- MgZnTe2 (P3m1), (0001) plane strained biaxially by +2%, remaining dimensions unchanged: PBE energy relative to the unstrained cell 6.424 meV/atom, mean in-plane stress, positive in tension 1.591 GPa
- InGaN2 (P3m1), +1% uniaxial strain along [0001]: PBEsol energy relative to the unstrained cell 0.919 meV/atom, uniaxial stress, positive in tension 2.683 GPa